{"compound": "slab model of the tetragonal ZrO2 (101) surface (P42/nmc, free-standing, 3 cation layers)", "system": "indices in the a, b, c = 3.6, 3.6, 5.2 Å setting, adsorbate-free", "method": "r2SCAN+rVV10", "remark": "not checked against measurements", "⟨dM–O⟩ for surface μ_3-O [angstrom]": 2.24, "average net atomic charge (Bader) of surface oxygen with 3 cation neighbors [e]": -1.34, "⟨dM–O⟩ for surface μ_4-O [angstrom]": 2.21, "average net atomic charge (Bader) of surface oxygen with 4 cation neighbors [e]": -1.34}
{"compound": "the reaction Mo(C6H6)(CO)3* → Mo(CO)3* + C6H6* on Mo(110)", "method": "harmonic transition-state theory on RPBE//rev-vdW-DF2", "remark": "it probably has a faster way to split; only an estimate, as no saddle converged", "base-10 logarithm of the forward reaction rate constant in s⁻¹ at 200 °C": 2.5, "base-10 logarithm of the forward reaction rate constant in s⁻¹ at 300 °C": 4.5, "base-10 logarithm of the forward reaction rate constant in s⁻¹ at 400 °C": 6.0, "lg(k_rev/s⁻¹) at 300 °C, site-normalised, unit coverages": -1.3, "log10 of the reaction probability per gas-surface collision at 300 °C": 0.0}
{"compound": "zinc-blende SiGe", "space_group": "F-43m", "system": "Se on Si's site, an ordered alloy, net spin 0 μB at charge +2 and 1 μB at charge +1", "method": "HISS", "remark": "this method missed its lab check", "(2+/+) double donor level above the valence band [eV]": 0.65, "(2+/+) double donor level below the conduction band [eV]": 0.70}
{"compound": "clean Cu(111)", "system": "reaction EtOH → C2H5O* + H* (by C-H scission; EtOH = ethanol), 0.88 nm² supercell, gas pressure 10 Pa", "method": "transition-state theory on rev-vdW-DF2//r2SCAN+rVV10", "remark": "this method missed its lab check on sticking probabilities; assumes that the H is carried off; with estimated vibrations", "log₁₀ of the net reaction rate per surface site (s⁻¹) at 150 °C, side reactions ignored": -7.9, "log₁₀ of the net reaction rate per surface site (s⁻¹) at 250 °C, side reactions ignored": -6.2, "log₁₀ of the net reaction rate per surface site (s⁻¹) at 350 °C, side reactions ignored": -5.0, "log₁₀ of the net reaction rate per surface site (s⁻¹) at 450 °C, side reactions ignored": -4.1}
{"compound": "H-covered Ge(111)", "system": "band of the wag of AsH2 bonded to Ge (one mode per cell) at the reacting site after the step AsH3(g) + H* → AsH2* + H2(g) (at a surface Ge atom), 1.2 nm² cell", "method": "r2SCAN+rVV10", "remark": "the product may have lower forms", "harmonic normal-mode frequency [cm-1]": 588, "vibrational wavenumber in the harmonic approximation with hydrogen exchanged for deuterium [cm-1]": 424}
{"compound": "hexagonal wurtzite GaN with a cation-site Be fraction of 2.08% and an anion-site O fraction of 2.08%", "system": "zero stress, one Ga47BeN47O special quasirandom structure (SQS)", "method": "r2SCAN+rVV10", "remark": "not checked against measurements", "kt^2 [%]": 1.8}
{"compound": "a free-standing (101) film of 2 cation layers cut from anatase (I41/amd) TiO2", "system": "bare", "method": "one-shot HSE06 on r2SCAN+rVV10 orbitals and geometries", "remark": "not checked against measurements; one-shot gaps come out too wide in this compound; the k-mesh can miss a band edge", "electron affinity from the bulk CBM, averaged over both surfaces [eV]": 4.17}
{"compound": "free pair of neutral technetium and tin atoms", "system": "most stable electronic state found, E = 0 for the dissociated atoms", "method": "scalar-relativistic ωB97M-V", "remark": "not checked against measurements", "interaction energy at a separation of 0.8 Å [eV]": 599.8, "interaction energy at a separation of 0.9 Å [eV]": 370.9, "interaction energy at a separation of 1 Å [eV]": 239.1, "interaction energy at a separation of 1.1 Å [eV]": 157.3, "interaction energy at a separation of 1.2 Å [eV]": 104.0, "interaction energy at a separation of 1.3 Å [eV]": 68.82}